Computed values

crystal & space group & theory & formation energy [eV per atom] \\
\hline
Sn$_2$SO$_5$ & P-42$_1$c, no. 114 & GGA-PBEsol & -1.44 \\